Task: estimate the DD-PBE0 on HSE06 geometries result for a pair made of an O interstitial and Ti on the Si site (O_i–Ti_Si) in 4H-SiC (#186) (4H polytype, charge +1, spin 1/2, on the quasi-cubic site of Si, about Cs symmetry, nucleus: Si with 4 C at 1.84 to 1.88 Å, 1.84 Å from the atom with the most spin, mean of 2 alike).
Answer: net spin on the atom (in its Voronoi cell) 0.004 electrons

Task: estimate the r²SCAN on HSE06 geometries result for Mg on the Hf site (Mg_Hf) in o-HfO2 (#29) (charge -1, spin 1/2, about C1 symmetry, nucleus: Hf with 7 O at 2.02 to 2.24 Å, 2.24 Å from the atom with the most spin) (remark: this charge is never the stable one; the electron may be partly the host's own).
Answer: net spin on the atom (in its Voronoi cell) -0.010 electrons